NbZrN2 in P4/mmm (ε_biax = +2.4% in the (001) plane) was studied in AM05, where its density of states within about 0.2 eV of the Fermi energy equals 0.475 states/eV per atom.
Zn2Hg3BeS6 in Cm was studied in GLLB-SC, where its CBM effective mass equals 0.14 mₑ.